{"compound": "bare ruthenium(0001)", "system": "reaction HfI4 → HfI3* + I* at a full inhibitor layer of acetic acid (bound by AcOH → C2H3O2* + ½ H2; 7.6 per nm²), less one molecule per cell,, lateral cell area: 1.57 nm²", "method": "rev-vdW-DF2//r2SCAN+rVV10", "remark": "not checked against measurements", "reaction energy from the separated reactants to the adsorbed products [eV]": -1.80}